DFT results

Formula; Symmetry; Case; Method; Remark; Result
monoclinic HfZrO4 (HZO); Pc, no. 7; complex of magnesium incorporated on the hafnium sublattice and nitrogen incorporated on the oxygen sublattice, ordered alloy, lowest-energy configuration for each charge state; DD-r²SCAN; not checked against measurements; "(2+/3+) defect level above the top of the valence band 1.51 eV; pressure derivative of the (+3/+2) level position above the valence-band maximum -22 meV/GPa; pressure dependence of the (+3/+2) level depth below EC, d(EC − ET)/dP 35 meV/GPa"
amorphous Si2N2O (1.7 NH2/nm², 3.4 OH/nm², 3.4 NH/nm²); -; reaction O-H* + PH2(tBu) → O-PH(tBu)* + H2 (PH2(tBu) = (tert-butyl)phosphine), cell footprint 1.18 nm², gas pressure set to 10 Pa; transition-state theory on HSE06-D3(BJ)//r²SCAN+rVV10; "r2SCAN+rVV10 missed its lab check on sticking probabilities; its edge-sharing tetrahedra may be unusually reactive; one patch of a glass that a learned potential made; the slab has a lower form; with estimated vibrations"; log10 of the forward rate constant from the adsorbed state (s⁻¹) at 250 °C -12.8